Compound; Space group; Theory; Volume [Å³ per atom]
Cd2Rb3Cl7; I4/mmm, tetragonal; HISS+SOC; 30.1